Simulation summary

formula  case  theory  remark  most negative segregation energy among the sites, from the most stable site in bulk Rh (negative = attractive) [eV]
O at the Σ3 (111)[1-10] symmetric tilt grain boundary (coherent twin) in fcc Rh  1.33 solute atoms per nm²  PBEsol  the same calculation in r2SCAN missed its lab check; the solute's site lies off the boundary plane  -0.04